Within MN12-SX, YRu in Pm-3m (-2.25% uniaxial strain along [111]) is found to have a density of states within about 0.2 eV of the Fermi level of 0.447 states/eV per atom and a mean Fermi velocity of 9.925 10⁵ m/s.

Within GFN1-xTB (tight binding), NbS2 in P-6m2, #187 (external pressure of 4 GPa) (remark: doubtful: it relaxed to a cell whose proportions differ from the given one's by over 8%) is found to have a density of states within about 0.2 eV of the Fermi level of 0.892 states/eV per atom and a mean Fermi velocity of 2.309 10⁵ m/s.

Within DFT-HSE06, NaAc2RuSe6 in Fm-3m, #225 (remark: not the ground state; doubtful) is found to have a density of states within about 0.2 eV of the Fermi level of 0.347 states/eV per atom and a spin polarisation near the Fermi level of -88.22 %.

Ca2NiCd3Ga4 in P-4m2, #115 was studied in DFT-HSE06 (remark: doubtful), where its density of states within about 0.2 eV of the Fermi level equals 0.362 states/eV per atom.

Within BEEF-vdW, DyCu2Sn2 in I4/mmm (remark: doubtful) is found to have a density of states within about 0.2 eV of the Fermi level of 1.455 states/eV per atom.

Within DFT-HSE06, NbS in P-6m2, #187 (+1.5% strain along [1-100], no Poisson relaxation) is found to have a density of states within about 0.2 eV of the Fermi level of 0.522 states/eV per atom, a mean Fermi velocity of 6.696 10⁵ m/s, an energy relative to the unstrained cell of 3.261 meV/atom and a uniaxial stress, positive in tension of 4.474 GPa.

HgInPTe in R3m, #160 was studied in DFT-r2SCAN, where its density of states within about 0.2 eV of the Fermi level equals 0.028 states/eV per atom, its shear modulus (Hill average) equals 20.76 GPa, its Young's modulus (Hill average) equals 54.95 GPa, its elastic constant C11 equals 82.76 GPa, its elastic constant C12 equals 33.77 GPa and its elastic constant C13 equals 33.59 GPa.

Within DFT-r2SCAN, ordered Ge0.5Sn0.5Ta2C2 in I-4, #82 is found to have a density of states within about 0.2 eV of the Fermi level of 0.512 states/eV per atom.

GeC in P-4m2 was studied in DFT-PBEsol (remark: doubtful: it relaxed to a cell whose proportions differ from the given one's by over 8%), where its density of states within about 0.2 eV of the Fermi level equals 0.382 states/eV per atom.

NiAuAg3In in P-6m2, #187 was studied in WC, where its density of states within about 0.2 eV of the Fermi level equals 0.443 states/eV per atom.

TcPt3O6 in Cmmm (+3% biaxial strain in the (010) plane, other dimensions held) was studied in AM05 (remark: doubtful: the result may owe much to the strain of another method's geometry), where its density of states within about 0.2 eV of the Fermi level equals 0.477 states/eV per atom.

W3NbAl2N2 in P3m1 (on the lattice of Ti3NbAl2N2) was studied in DFT-r2SCAN, where its density of states within about 0.2 eV of the Fermi level equals 0.788 states/eV per atom.

Within SOGGA, Mg3Pd4Ga2 in P-3m1 is found to have a density of states within about 0.2 eV of the Fermi level of 0.367 states/eV per atom.

Li3YSb2 in P-3m1, #164 was studied in DFT-PBEsol, where its density of states within about 0.2 eV of the Fermi level equals 0.069 states/eV per atom.

In3GaAs4 in I4/mmm (+1.6% biaxial strain in the (001) plane, other dimensions held) was studied in DFT-PBEsol, where its density of states within about 0.2 eV of the Fermi level equals 0.567 states/eV per atom, its energy relative to the unstrained cell equals 6.105 meV/atom and its mean in-plane stress, positive in tension equals 2.721 GPa.

Within mBEEF, Hf2VW3 in P4/mmm is found to have a density of states within about 0.2 eV of the Fermi level of 1.316 states/eV per atom.

Within DFT (LDA), CdPI in Cmcm, #63 is found to have a density of states within about 0.2 eV of the Fermi level of 0.173 states/eV per atom.

Nb2Fe3Pt3 in Pmmm, #47 was studied in BLYP, where its density of states within about 0.2 eV of the Fermi level equals 0.621 states/eV per atom, its spin polarisation near the Fermi level equals -68.37 % and its largest spin moment on one atom equals 2.259 μB.

rock-salt InAs in Fm-3m (at 2 GPa) was studied in DFT-r2SCAN, where its density of states within about 0.2 eV of the Fermi level equals 0.525 states/eV per atom and its mean Fermi velocity equals 8.109 10⁵ m/s.

Y2IrPd3 in R-3m was studied in r2SCAN+SOC, where its density of states within about 0.2 eV of the Fermi level equals 0.753 states/eV per atom.

Within PBEsol+SOC, NiPd3 in Cmmm, #65 is found to have a density of states within about 0.2 eV of the Fermi level of 1.706 states/eV per atom, a largest spin moment on one atom of 0.882 μB and a largest orbital moment on one atom, in size of 0.091 μB.

Au4Zn4Ge in I4/mmm, #139 (using the Au4Ag4Ge cell parameters) was studied in DFT-HSE06, where its density of states within about 0.2 eV of the Fermi level equals 0.256 states/eV per atom.

Within DFT-PBEsol, Ir3Te4 in R-3m, #166 (ε_biax = +0.8% in the (11-20) plane) is found to have a density of states within about 0.2 eV of the Fermi level of 0.856 states/eV per atom, an energy relative to the unstrained cell of 0.962 meV/atom and a mean in-plane stress, positive in tension of 0.803 GPa.

Within GAM, Pd2B in Pnnm, #58 (ε_biax = +2.25% in the (001) plane) is found to have a density of states within about 0.2 eV of the Fermi level of 0.284 states/eV per atom.